{"formula": "Sc3CoRh2Pt6", "sg": "#12", "xc": "hybrid DFT (HSE06)", "remark": "doubtful", "energy of mixing from ScRhPt2 and ScCoPt2 in the P4/mmm structure [meV/atom]": -27.43}